Simulation summary

Task: estimate the r2SCAN + SOC result for thallium cadmium neptunium oxide (TlCd2NpO6) [R3].
Answer: spin-splitting energy ΔE (VB) 57 meV, coefficient α of the SOC-induced valence-band spin splitting 0.32 eV Å and spin splitting of the conduction band 21 meV

Q: What does HSE06 give for niobium molybdenum telluride (NbMoTe4) [Pm]?
A: The calculated energy band gap is 0.00 eV.

Q: What does r2SCAN+U give for VMo2O6 [P42/mnm]?
A: The plasma energy ħω_p is 1.48 eV, the root-mean-square Fermi velocity is 2.18 ×10⁵ m/s, the ρ0λ product is 53.0 ×10⁻¹⁶ Ω m², the ħω_p,min is 0.92 eV, the max. plasma freq. is 1.69 eV and the ρ0λ along the best axis is 41.1 ×10⁻¹⁶ Ω m².

Task: estimate the r2SCAN result for Nb2Ru3Ga [P4/mmm].
Answer: 11 component of the elastic stiffness tensor in Voigt notation 296 GPa, 12 component of the elastic stiffness tensor in Voigt notation 221 GPa, 13 component of the elastic stiffness tensor in Voigt notation 190 GPa, 33 component of the elastic stiffness tensor in Voigt notation 367 GPa, 44 component of the elastic stiffness tensor in Voigt notation 88.6 GPa and 66 component of the elastic stiffness tensor in Voigt notation 111 GPa

Task: estimate the r2SCAN+rVV10 result for barium manganese selenide (BaMn4Se8) [R-3m].
Answer: d ln M/d ln V 0.39 and B 28.7 GPa

Q: What does r2SCAN give for hafnium titanium silicide (HfTi2Si2) [P4/mbm]?
A: The average Bader volume per Hf atom is 17.2 Å^3, the average Bader volume per Ti atom is 11.2 Å^3 and the average Bader volume per Si atom is 20.3 Å^3.

Task: estimate the r2SCAN result for T2-V5SiB2.
Answer: V 3d projected DOS at the Fermi level (states/eV per V atom) 0.60, Si 3p projected DOS at the Fermi level (states/eV per Si atom) 0.035 and B 2p projected DOS at the Fermi level (states/eV per B atom) 0.055

Task: estimate the r2SCAN+rVV10 shifted to the HSE06 gap result for AgGaPoSe [I212121].
Answer: calculated absorption onset energy minus bandgap 0.06 eV, absorption threshold for vertical transitions at α = 10 μm⁻¹ 2.07 eV, α at 589 nm (direct transitions only) 11 per μm and maximum theoretical PV efficiency for a 0.5-micrometer-thick absorber (direct absorption only) 22.0 %